| Compound | Space group | System | Functional | Remark | Surface energy [J/m2] | observed |
|---|---|---|---|---|---|---|
| L11 PtCo | R-3m | (11-20) surface, 8.1 Å film | MEAM (force field) | - | 2.30 | - |
| (001)-oriented ZrTiO4 surface | P2/c, #13 | 10.2 Å thick film | vdW-DF-cx | doubtful: it includes the strain energy of another functional's geometry | 1.20 | - |
| (0001)-oriented alpha-Gd surface | - | 8.7 Å thick film | r²SCAN | doubtful: it includes the strain energy of another functional's geometry | 0.91 | - |
| (0001)-oriented alpha-Ti surface | - | 9.2 Å thick film | PBE | doubtful: it includes the strain energy of another functional's geometry | 2.00 | Ti (P63/mmc): mean surface energy 1.7 J/m² |